Simulation summary

Within LDA, NbSTe [P-3m1] (P3m1 order with 25% unlike pairs) (remark: doubtful: it includes the strain energy of another functional's geometry) is found to have a total energy with respect to the P-6m2 configuration with 30% unlike-atom pairs of -23.45 meV atom⁻¹.